Calculated properties

Compound  Space group  Case  Method  Result
ScIr2Ga2  I4/mmm, No. 139  -  OFR2  heat of formation -0.58 eV/atom
ordered In0.6Al0.4P  I-4m2, No. 119  ε_biax = +2% in the (001) plane  rVV10  volume 24.7 Å^3/atom